amorphous InGaZnO_x (In/Ga/Zn molar ratio 2/1/2), Ga atom (bonded to 4 O; 3.36 Å from the defect) at an O vacancy (charge 0; the missing O was bonded to 2 Ga and 1 Zn; nearest metals Ga at 1.3 Å, Zn at 1.9 Å, Ga at 2.7 Å, Zn at 2.8 Å and In at 3.4 Å) | LAK on r2SCAN geometries (remark: such values missed their lab check; a learned potential made the glass; includes a lasting rearrangement of the glass) | ⁷¹Ga NMR quadrupolar coupling parameter C_Q -18.6 MHz
amorphous Ga-Zn oxide (Ga:Zn = 1:1), Ga atom (bonded to 4 O; 3.65 Å from the defect) at an O vacancy holding one H (charge +1; as H on metal; the missing O was bonded to 1 Ga and 3 Zn; nearest metals Zn at 2.0 Å, Zn at 2.0 Å, Ga at 2.1 Å, Zn at 2.1 Å and Ga at 3.2 Å) | HSE06 on r2SCAN geometries (remark: such values missed their lab check; a learned potential made the glass) | ⁷¹Ga NMR quadrupolar coupling parameter C_Q 23.2 MHz
Ga2O3 in the amorphous state, Ga atom (with a share of the trapped electrons; neighbours O at 1.91, 1.93 and 1.95 Å; nearest metal Ga at 2.45 Å; 1.14 Å from the defect) at an O vacancy with one H 2.5 Å away (charge -1; as H on metal; the missing O was bonded to 3 Ga; the metals nearest to the vacant site are Ga at 1.1 Å, Ga at 1.6 Å, Ga at 2.5 Å, Ga at 3.1 Å and Ga at 3.4 Å) | r²SCAN (remark: such values missed their lab check; a learned potential made the glass; metals trap two of the electrons) | ⁷¹Ga NMR quadrupolar coupling parameter C_Q -15.6 MHz | quadrupolar asymmetry parameter ηQ 0.63
amorphous ternary oxide containing indium and gallium in a mole ratio of 1 to 5, Ga atom (bonded to 4 O; to 5 O without the defect; 2.72 Å from the defect) at interstitial H (charge +1; as a hydroxyl; nearest metals Ga at 2.3 Å, Ga at 2.5 Å, Ga at 2.6 Å, Ga at 2.7 Å and Ga at 2.9 Å) | HSE06 on r2SCAN geometries (remark: such values missed their lab check; a learned potential made the glass; the sign means little, as η is near 1) | ⁷¹Ga NMR quadrupolar coupling parameter C_Q 21.8 MHz
amorphous ternary oxide containing gallium and zinc in a mole ratio of 5 to 1, Ga atom (bonded to 4 O; 3.54 Å from the defect) at an O vacancy with one H 2.1 Å away (charge -1; as H on metal; the missing O was bonded to 3 Ga; the metals nearest to the vacant site are Ga at 1.5 Å, Ga at 1.7 Å, Ga at 2.5 Å, Ga at 3.5 Å and Zn at 3.5 Å) | HSE06 on r2SCAN geometries (remark: such values missed their lab check; a learned potential made the glass; metals trap two of the electrons) | ⁷¹Ga NMR quadrupolar coupling parameter C_Q -13.7 MHz
amorphous ternary oxide containing indium and gallium in a mole ratio of 1 to 1, Ga atom (bonded to 4 O; 2.98 Å from the defect) at an O vacancy with one H 4.3 Å away (charge -1; as H on metal; the missing O was bonded to 1 In and 2 Ga; the metals nearest to the vacant site are Ga at 1.6 Å, Ga at 1.7 Å, In at 1.8 Å, Ga at 2.7 Å and Ga at 4.2 Å) | r²SCAN (remark: such values missed their lab check; a learned potential made the glass; metals trap two of the electrons, and in HSE06 such forms are almost never as stable as charge +1) | ⁷¹Ga NMR quadrupolar coupling parameter C_Q -11.9 MHz | quadrupolar asymmetry parameter ηQ 0.32
amorphous ternary oxide containing indium and gallium in a mole ratio of 1 to 2, Ga atom (bonded to 4 O at 1.84 to 1.93 Å), non-defective cell, melt-quench realization 6 | LAK on r2SCAN geometries (remark: such values missed their lab check; a learned potential made the glass) | ⁷¹Ga NMR quadrupolar coupling parameter C_Q 21.2 MHz
amorphous InGaZnO_x (In/Ga/Zn molar ratio 2/3/1), Ga atom (bonded to 4 O; 2.45 Å from the defect) at interstitial H (charge -1; as a hydroxyl; nearest metals Ga at 2.4 Å, Ga at 2.5 Å, In at 2.6 Å, Ga at 2.8 Å and In at 3.2 Å) | r²SCAN (remark: such values missed their lab check; a learned potential made the glass; the structure isn't a minimum in HSE06; metals trap two of the electrons, and in HSE06 such forms are almost never as stable as charge +1) | ⁷¹Ga NMR quadrupolar coupling parameter C_Q 19.9 MHz | quadrupolar asymmetry parameter ηQ 0.15
amorphous InGaZnO_x (In/Ga/Zn molar ratio 1/1/2), Ga atom (bonded to 4 O at 1.81 to 1.88 Å), non-defective cell, melt-quench realization 7 | LAK on r2SCAN geometries (remark: such values missed their lab check; a learned potential made the glass) | ⁷¹Ga NMR quadrupolar coupling parameter C_Q -7.8 MHz
amorphous InGaZnO4 of low density (5.24 g/cm³), Ga atom (bonded to 4 O; to 5 O without the defect; 2.60 Å from the defect) at an O vacancy with one H 3.1 Å away (charge -1; as H on metal; the missing O was bonded to 1 In, 2 Ga and 1 Zn; the metals nearest to the vacant site are Zn at 1.6 Å, In at 2.0 Å, Ga at 2.3 Å, In at 3.2 Å and Ga at 3.4 Å) | LAK on r2SCAN geometries (remark: such values missed their lab check; a learned potential made the glass; it may ionize in a larger cell; metals trap two of the electrons, and in HSE06 such forms are almost never as stable as charge +1; the sign means little, as η is near 1) | ⁷¹Ga NMR quadrupolar coupling parameter C_Q -20.7 MHz
amorphous ternary oxide containing gallium and zinc in a mole ratio of 2 to 1, Ga atom (bonded to 4 O; 2.96 Å from the defect) at an O vacancy holding one H (charge +1; as H on metal; the missing O was bonded to 3 Ga; nearest metals Ga at 1.7 Å, Ga at 2.1 Å, Ga at 3.0 Å, Ga at 3.0 Å and Zn at 3.1 Å) | HSE06 on r2SCAN geometries (remark: such values missed their lab check; a learned potential made the glass) | ⁷¹Ga NMR quadrupolar coupling parameter C_Q 27.3 MHz
amorphous In-Ga-Zn oxide (In:Ga:Zn = 2:1:3), Ga atom (bonded to 5 O; 3.63 Å from the defect) at an O vacancy holding one H (charge +1; as H on metal; the missing O was bonded to 1 In and 2 Zn; nearest metals Zn at 1.8 Å, In at 2.0 Å, Zn at 2.6 Å, Zn at 3.4 Å and Zn at 3.4 Å) | r²SCAN (remark: such values missed their lab check; a learned potential made the glass) | ⁷¹Ga NMR quadrupolar coupling parameter C_Q 15.7 MHz | quadrupolar asymmetry parameter ηQ 0.19